Calculated properties

TiSi₂ (Fddd, #70), randomly placed Mg atoms on Ti sites, Ti-site fraction 9%, overall site fraction 2.9/100, no phonons, direction-averaged by r2SCAN + Kubo-Greenwood on PBEsol geometries -> ρ_res 72.5 μΩ·cm, ratio of residual resistivity ρ0 to defect content 25 μΩ cm per % of sites
gaseous RhCp(C2H4), name: (cyclopentadienyl)(ethylene)rhodium by CCSD(T)//ωB97X-D3(BJ) (remark: not checked against measurements) -> vertical IP 7.01 eV, adiabatic ionization energy 6.70 eV, vertical electron affinity 0.64 eV, adiabatic electron affinity 1.04 eV
Ru(0001) (clean surface), Hf atom (bonded to 4 N, and to 2 Ru of the surface) of intact adsorbed Hf(NEt2)4, coverage 0.63 × 10¹⁴ cm⁻² by RPBE ΔSCF on r2SCAN+rVV10 geometries (remark: its lab check passed, but had no case like this; its calibration, in a metal, may not carry over; less sure for a transition metal in a compound) -> Hf 4f7/2 binding energy (referenced to the Fermi level, calibrated to one measured line) 15.17 eV
adsorbed Zn monomer at a type-B step (triangular microfacet) on Cu(111) by transition-state theory on PBEsol with r2SCAN+rVV10's prefactor (remark: the same calculation in r2SCAN+rVV10 missed its lab check on barriers; the prefactor is assumed, and may be tenfold off) -> single-path rate of adatom descent at the step via atomic exchange at 25 °C 3.6e+08 s⁻¹, single-path rate of adatom descent at the step via atomic exchange at 100 °C 1.9e+09 s⁻¹, single-path rate of adatom descent at the step via atomic exchange at 250 °C 1.3e+10 s⁻¹, single-path rate of adatom descent at the step via atomic exchange at 400 °C 3.8e+10 s⁻¹
HCl-assisted oxidation by H₂O₂ in water of the Ge-Si bond in a GeH₂(OH)-SiH₃ cluster representing SiGe, 3 extra explicit H2O, preassociated etchant at 1 mol/L, multistep oxidation by ωB97M-V/SMD//B3LYP-D4 (remark: this method missed its lab check; ωB97M-V's barriers for Ge and SiGe are far above those from measured etch rates) -> overall free-energy barrier ΔG‡ (25 °C, largest climb from the reactants or any earlier minimum) 87.2 kJ/mol, base-10 logarithm of the per-bond Eyring rate in s⁻¹ at 25 °C and a pre-associated etchant concentration of 1 mol L⁻¹ -2.5
Si–Si bond-breaking reaction of NH₄⁺/F⁻ with SiF₃-SiH₃, a cluster model for silicon, in water, 3 more waters included explicitly, 1 mol dm⁻³ etchant with its components already associated, proceeds associatively by ωB97M-V/C-PCM//B3LYP-D4 (remark: this method missed its lab check; in ωB97M-V/SMD it lies below a neighboring minimum, so is no barrier from that side) -> fourth transition-state free energy with respect to infinitely separated reactants (2 hydrogen transfers, 25 °C) 39.7 kJ/mol
reaction Al(CH3CH(CH2)CH3)(dmap)* → Al(CH3CH(CH2)CH3)* + dmap* on Al-terminated NiAl(100), dmap: 1-dimethylamino-2-propoxide by optB88-vdW//rev-vdW-DF2 (remark: this method puts whole depositions too far uphill) -> surface reaction energy ΔE, each adsorbate in its own cell -0.30 eV
the third transition state in the aqueous oxidation of the Si-Si bond of SiH2(OH)-SiH3 (a cluster model of silicon) by H2O2 with F⁻, 3 further explicit waters, etchant at 1 mol/L, its parts already together, multistep oxidation; at this point: Si-O forms, Si-Si breaks, O-O breaks and H transfer by B3LYP-D4/C-PCM -> Si–Si_LG distance (LG: leaving group) 2.473 Å, imaginary frequency magnitude 386 cm-1
α-quartz SiO₂ (P3₂21, #154), complex of S substituting for O and Cu in an interstitial position, charge 0, spin 1/2, about C1 symmetry, nucleus: Cu with 2 O at 2.15 to 2.22 Å, 1 S at 2.22 Å and 1 Si at 2.26 Å, part of the defect and with the most spin by PBEsol on HSE06 geometries (remark: transition-metal guests' couplings missed their lab check; this charge is never the stable one; much of the isotropic part may be the PAW potential's error; the orbital term is left out, and may be large) -> A_iso(⁶³Cu) 1434 MHz
pristine am-HfO₂ surface, C atom (bonded to 3 H and C) of intact adsorbed EtOH, coverage 0.84 × 10¹⁴ cm⁻² by r2SCAN ΔSCF on r2SCAN+rVV10 geometries (remark: not checked against measurements; one small patch, and a learned potential made the glass; at best metastable, as a reacted form is lower) -> C 1s core-level shift relative to C bonded to 3 H and C in gas-phase EtOH -0.14 eV, initial-state part of the C 1s shift (relative to C bonded to 3 H and C in gaseous EtOH) 1.16 eV, final-state (screening) part of the C 1s shift (relative to C bonded to 3 H and C in gaseous EtOH) -1.30 eV
thermal ALD of Ti5Si3 on Si/Ti-terminated Ti5Si3(0001) from Ti(N(CH3)2)2Cl2, then SiH2I2, doses: 10 Pa for 2 s then 100 Pa for 10 s, with 5 s purges by a mean-field microkinetic model on optB88-vdW//rev-vdW-DF2 (worse than guessing on published processes) (remark: this model missed its lab check; growth from the precursor alone may be false; the model has no sink for the precursor's carbon, so any that stays limits growth; some by-products' volatility is assumed; etching; that may be false, as this functional puts deposition too far uphill; etching may be this functional's error) -> net Si loading per cycle at T = 300 °C -0.67 atoms/nm², net Ti loading per cycle at T = 300 °C -1.1 atoms/nm²
Ge at the Σ5 (001) twist boundary in face-centred cubic Ir, solute at the most compressed Ir site of the GB, 1 atom per 0.74 nm² by DFT (r2SCAN) (remark: this method missed its lab check) -> dopant or impurity segregation energy, bulk Ir substitutional site as zero (negative if trapped) -0.04 eV
the gas-phase ligand exchange MoO2F2 + Al(N(CH3)2)3 → MoO2(N(CH3)2)F + Al(N(CH3)2)2F by PW6B95-D3(BJ)//ωB97X-D3(BJ) (remark: not checked against measurements) -> molar reaction enthalpy ΔrH at T = 298 K -90.9 kJ/mol
NH₂/NH-terminated β-Si₃N₄(10-10) (4.5 NH₂/nm², 4.5 NH/nm²), etch step (*N)2SiF2 + HF(g) + H2O(g) → (*N)SiF3 + *NH + H2O(g) (HF breaking the Si-N back bond, with H2O as the proton's relay; once the site has reacted with 1 HF), 1.32 nm² slab model by r2SCAN+rVV10 (remark: charges from the smooth valence density) -> atoms-in-molecules charge on the reacting nitrogen atom in the transition structure -2.06 e, atoms-in-molecules charge on the reacting silicon atom in the transition structure 3.17 e, atoms-in-molecules charge on the reacting fluorine atom in the transition structure -0.80 e, atoms-in-molecules charge on the reacting oxygen atom in the transition structure -1.32 e
Al vacancy near the interface of pseudomorphic Al₀.₅Ga₀.₅N on GaN(0001), 6.0 Å into the Al0.5Ga0.5N from interface 2, the N face, (000-1), of GaN against Al0.5Ga0.5N, at a site bonded to 4 N, Fermi level at the VBM of GaN, against fcc Al by DFT (r2SCAN) (remark: one site in one model; a broken-symmetry spin state; not checked against measurements) -> formation energy for a defect charge of +1 9.51 eV
amorphous HfOF₂, ligand transfer F* + SiCl2(CH3)2 → Cl* + SiFCl(CH3)2, which hands Cl to a top Hf atom (originally bonded to 6 F), A = 1.39 nm² per surface cell by r2SCAN+rVV10 (remark: one site of one small amorphous model) -> qTS(F) of the reacting atom (Bader) -0.82 e, qTS(Hf) of the reacting atom (Bader) 2.87 e, qTS(Si) of the reacting atom (Bader) 2.93 e, qTS(Cl) of the reacting atom (Bader) -0.63 e